Compound; Space group; Theory; Result
Ag4 Ni1; Fmmm; HSE; theoretical band gap 0.00 eV
Cs3 Rb5 Te4; Pm; SCAN+rVV10; energy of formation -1.16 eV per atom